| crystal | space group | system | method | remark | E_vac − E_CBM [eV] | measured |
|---|---|---|---|---|---|---|
| TiZr3Ba4O12(110) | I4mm | terminated by a half-occupied layer of O over Ba2Zr2O2, from the bulk band edges | DFT-HSE06 | - | 2.8 | - |
| Ti3Mg2O8(31-1) | C2/m | terminated by O over O and TiO, from the bulk band edges | DFT-HSE06 | - | 3.9 | - |
| CuAuSe4 | P21/m | (10-1) surface, ending in Se over 2 Se, from the bulk band edges | DFT-HSE06 | - | 5.0 | - |
| SnIn2ZnP4(001) | I-42m | terminated by a half-occupied layer of ZnSn over 2 P, from the bulk band edges | DFT-HSE06 | - | 3.8 | - |
| Rb4Mg3H10 | Cmce | (001) surface, ending in half a plane of H over Mg, from the bulk band edges | DFT-r2SCAN | - | 1.2 | - |
| In2CdGeAs4(001) | I-42m | terminated by a half-occupied layer of In over 2 As, from the bulk band edges | DFT-HSE06 | - | 4.3 | - |
| Cs2AgBiBr6 | Fm-3m | (100) surface, ending in half a plane of Cs2Br2 over AgBiBr4, from the bulk band edges | r²SCAN+rVV10 | - | 3.1 | - |
| Ga3InSb4(110) | P-43m | terminated by Ga2Sb2 over InGaSb2, from the bulk band edges | r²SCAN+rVV10 | - | 4.5 | - |
| InSbS3(102) | Pnma | terminated by S over InSbS, from the bulk band edges | DFT-HSE06 | - | 4.4 | - |
| ZnCd2S3(132) | Imm2 | terminated by S over Cd2ZnS, from the bulk band edges | DFT-HSE06 | - | 4.2 | - |
| MnCu2SiS4(110) | Pmn21 | terminated by MnS over CuS, from the bulk band edges | DFT-r2SCAN | - | 3.6 | - |
| Sn2Ca5As6(010) | Pbam | terminated by Ca over As, from the bulk band edges | r²SCAN+rVV10 | - | 2.1 | - |
| Ca11Si4O18S(101) | I4/mmm | terminated by Ca over 2 O, from the bulk band edges | DFT-HSE06 | - | 0.9 | - |
| half-Heusler NiScSb(111) | - | terminated by Sc over Ni, from the bulk band edges | DFT-r2SCAN | - | 3.0 | - |
| SrMnO3 | C2221 | (001) surface, ending in O over Mn, from the bulk band edges | r²SCAN+U | - | 5.7 | - |
| topaz-type Al2GeO4F2(010) | - | terminated by F over AlO, from the bulk band edges | DFT-r2SCAN | - | 4.7 | - |
| Zn7CaO8(11-20) | P3m1 | terminated by O over Zn4O2, from the bulk band edges | DFT-r2SCAN | - | 4.8 | - |
| GaYBa2Te5(010) | Cmc21 | terminated by YTe over Te, from the bulk band edges | r²SCAN+rVV10 | - | 4.4 | - |
| half-Heusler NiTbSb(100) | F-43m | terminated by Ni over TbSb, from the bulk band edges | DFT-r2SCAN | 4f levels left out | 3.5 | - |
| Mg2C3(010) | C2/m | terminated by Mg2C3 over Mg2C3, from the bulk band edges | DFT-HSE06 | - | 2.2 | - |
| CaCrF6 | R-3 | (01-12) surface, ending in F over 2 F, from the bulk band edges | r²SCAN+U | - | 7.4 | - |
| neighborite (MgNaF3) | - | (010) surface plane, terminated by NaF over F, from the bulk band edges | DFT-r2SCAN | - | 0.1 | - |
| Mo2Dy2O7(100) | I41/a | terminated by a half-occupied layer of O over a half-occupied layer of DyMo, a half-occupied layer of O and DyMoO3, from the bulk band edges | DFT-HSE06 | 4f levels left out | 3.2 | - |
| NaCuF3 | P21/c | (010) surface, ending in F over F and Na, from the bulk band edges | DFT-r2SCAN | - | 5.2 | - |
| 2H-MoSe2(0001) | - | terminated by Se over Mo, from the bulk band edges | DFT-HSE06 | - | 3.9 | - |
| tetragonal scheelite BiVO4 | I41/a | (001) surface, ending in 2 O over BiV, from the bulk band edges | DFT-HSE06 | - | 4.6 | - |
| C8HN4O2Rb | P21/c | (100) surface, ending in half a plane of OH over half a plane of RbCN2, half a plane of CN, half a plane of C, half a plane of CO, half a plane of CN, half a plane of C, half a plane of C, half a plane of CN, half a plane of CO, half a plane of C, half a plane of CN, half a plane of RbCN2, half a plane of OH and OH, from the bulk band edges | r²SCAN+rVV10 | - | 4.0 | - |
| Ca3N2(110) | Ia-3 | terminated by N over 3 Ca, from the bulk band edges | DFT-r2SCAN | - | 1.6 | - |
| cubic La2O3 | Ia-3 | (110) surface, ending in La4O6 over LaO2, from the bulk band edges | DFT-r2SCAN | - | 0.5 | La2O3 (P-3m1): electron affinity = 1.9 eV |
| Au2MgF8(001) | P21/c | terminated by F over F and Au, from the bulk band edges | DFT-HSE06 | - | 6.3 | - |
| orthorhombic perovskite RhTbO3(001) | - | terminated by 2 O over O, from the bulk band edges | DFT-HSE06 | 4f levels left out | 3.3 | - |
| RuIn3 | P42/mnm | (100) surface, ending in 2 In over RuIn2, from the bulk band edges | DFT-r2SCAN | - | 4.1 | - |